Calculated properties

## Zr2ZnN (Cmcm), (100) surface, 6.5 Å film
r²SCAN+SOC results
remark: doubtful: the cells may differ in a second way, such as a distortion that only some of them made, so their differences needn't come from the stated change
workfunction: 3.4 eV

## titanium niobium nitride Ti4NbN4 (I4/m, #87), (1 0 0) facet, t_film = 6.7 Å
r²SCAN results
workfunction: 2.8 eV

## La5SiTe4 (I4/m, #87), (1 1 0) facet, t_film = 14.2 Å
LDA results
workfunction: 3.2 eV

## Ni2Nb2GeSi (Pmc2_1, #26), (0 1 0) facet, t_film = 7.1 Å
r²SCAN+rVV10 results
workfunction: 4.3 eV

## intermetallic RuCoCu2Al6 (P3m1, #156), (11-20) facet, t_film = 8.2 Å
WC results
workfunction: 4.4 eV

## YSc2CuAl3Ge2 (Amm2), (010) surface, 17.7 Å film
OFR2 results
workfunction: 3.3 eV

## Ag3Ga2 (R-3), (10-11) surface, 12.0 Å film
LDA results
workfunction: 4.5 eV

## intermetallic SrAgBi (P4/nmm, #129), (0 0 1) facet, t_film = 15.0 Å
PBEsol results
workfunction: 2.5 eV

## intermetallic Ca3Mg2Zn2, (100) thin film, ~11 Å thick, indexed on the ordered crystal's axes, outermost Mg replaced by Cd
r²SCAN results
workfunction: 3.3 eV

## strontium rhodium germanide SrRhGe3 (I4mm, #107), (1 0 0) facet, t_film = 4.4 Å
HSE06 results
workfunction: 3.9 eV

## hafnium palladium arsenide HfPdAs (P-62m, #189), (10-10) facet, t_film = 5.7 Å
r²SCAN results
workfunction: 3.9 eV

## HfVS2Se2 (Cm), sheet, 1 layer
optPBE-vdW results
remark: doubtful
workfunction: 5.8 eV

## ordered W0.75Mo0.25 (P4/nmm, #129), (1 0 0) facet, t_film = 4.7 Å
PBEsol results
workfunction: 4.1 eV

## zirconium nitride Zr3N2 (R3m, #160), (11-20) facet, t_film = 9.6 Å
HISS results
workfunction: 3.3 eV

## intermetallic LuZnSn2 (P4/nmm, #129), (1 0 0) facet, t_film = 6.4 Å
vdW-DF2 results
workfunction: 4.5 eV

## Ca2AuGa (P4/mmm), (110) surface, 7.6 Å film
r²SCAN results
workfunction: 3.3 eV